{"compound": "a single Mo adatom on Co(0001) with Ir in a quarter of its top layer", "method": "RPBE", "remark": "functionals disagree on its spin; the added element's arrangement is assumed", "nearest Co neighbor distance in the transition-state geometry of the most favorable hop [angstrom]": 2.16, "z_TS − z_top(clean) for the lowest-barrier hop [angstrom]": 1.74, "atoms-in-molecules (AIM) charge at the saddle point of the minimum-barrier hop [e]": 0.49, "magnitude of the Hirshfeld atomic spin population N↑ − N↓ of the adatom at the easiest hop's saddle point [μB]": 1.26}